DFT results

formula; space group; system; functional; remark; result
Mo5Ru3Ni2; Cm; -; BEEF-vdW; -; DOS near EF (about ±0.2 eV) 0.965 states/eV per atom
GeTeS4; P2/m; on the lattice of SnTeS4; LDA; -; DOS near EF (about ±0.2 eV) 0.109 states/eV per atom
NbCr4Mo5; P4/mmm; -; r2SCAN; -; DOS near EF (about ±0.2 eV) 0.676 states/eV per atom
Nb2Ti4Ta3; P-3m1; -; LDA; -; DOS near EF (about ±0.2 eV) 1.822 states/eV per atom
PtLi8; I4/mmm; -; HSEsol; -; DOS near EF (about ±0.2 eV) 0.320 states/eV per atom
Sc2MnCuSi4; Amm2; -; MS-B86bl; -; "DOS near EF (about ±0.2 eV) 0.454 states/eV per atom; spin polarization near EF -6.23 %; maximum local spin moment 1.842 μB"
HfAlGe; Cmcm; ε_biax = +0.75% in the (001) plane; LDA (VWN); -; DOS near EF (about ±0.2 eV) 0.426 states/eV per atom
Ti3MoRu3Co; P4mm; -; TM; -; "DOS near EF (about ±0.2 eV) 0.495 states/eV per atom; spin polarization near EF 5.03 %; maximum local spin moment 1.465 μB"
In2AlSe4; I-4; ε_biax = -0.75% in the (001) plane; PBEsol; -; "DOS near EF (about ±0.2 eV) 0.331 states/eV per atom; strain energy 0.179 meV/atom; mean biaxial stress (tension positive) -0.128 GPa"
FePt3Pd3; Cm; -; HSE06; -; "DOS near EF (about ±0.2 eV) 0.577 states/eV per atom; spin polarization near EF -51.85 %; maximum local spin moment 3.679 μB"
cubic perovskite SrNbO3; -; (111) plane strained biaxially by +1.6%, remaining dimensions unchanged; TM; -; "DOS near EF (about ±0.2 eV) 0.259 states/eV per atom; strain energy 7.804 meV/atom; mean biaxial stress (tension positive) 6.082 GPa"
ε-TiO; -; ε_biax = -1.5% in the (0001) plane; AM05; doubtful: the average over energy may be far from the value at the Fermi level itself, and can even change the other way; DOS near EF (about ±0.2 eV) 0.180 states/eV per atom
NbWRuNi5; Pmm2; -3% biaxial strain in the (001) plane, other dimensions held; r2SCAN; -; "DOS near EF (about ±0.2 eV) 1.127 states/eV per atom; strain energy 41.63 meV/atom; mean biaxial stress (tension positive) -19.02 GPa"
Pt3Sn; Pmmn; -; BLYP; -; DOS near EF (about ±0.2 eV) 0.424 states/eV per atom
MoRu2Ni; P4/mmm; on the lattice of NbRu2Ni; PBEsol; -; "DOS near EF (about ±0.2 eV) 0.738 states/eV per atom; average band velocity magnitude at EF 4.178 10⁵ m/s; maximum local spin moment 0.000 μB"
Fe2Pt5Zn; I4/mmm; in the unit cell of Fe2Ni5Zn; r2SCAN; -; "DOS near EF (about ±0.2 eV) 0.560 states/eV per atom; spin polarization near EF 15.64 %; maximum local spin moment 2.703 μB"